Calculated properties

[evGW0@r2SCAN] Ca4Cd2SbAsBi2 (Cm): computed lowest direct bandgap = 0.925 eV
[PET-OMAD-S (machine-learned potential)] AgLaSrS3 (C2/m): Debye temperature (elastic) = 243.2 K